gas-phase insertion Si(CH3)3(N(CH3)2) + SiH2 → CH3N(CH3)Si(CH3)2SiH2CH3 by PW6B95-D3(BJ)//ωB97X-D3(BJ) -> reaction enthalpy ΔHr (298 K) -220.1 kJ/mol